Simulation summary

HfF4(100) with a single HfF4 unit added, reaction Hf(HCOO)4* → Hf(HCOO)4(g) at the added Hf atom (originally bonded to 6 F), surface unit cell of 1.52 nm² | HSE06-D3(BJ)//r2SCAN+rVV10 (remark: not checked against measurements) | E_des(etch product): 3.32 eV
AlTi (No. 123), free-standing 1.16 nm thick (111) film, Miller indices of the four-atom cell, 5-layer slab, 300 K, transport along [1-10], atomic-sphere projection | DFT (r2SCAN) (remark: magnetic here, unlike the bulk, perhaps spuriously) | G_layer/G_total (ballistic, layer 1 from the top, Al/Ti): 18.3 % | G_layer/G_total (ballistic, layer 2 from the top, Al/Ti): 23.0 % | G_layer/G_total (ballistic, layer 3 from the top, Al/Ti): 17.4 %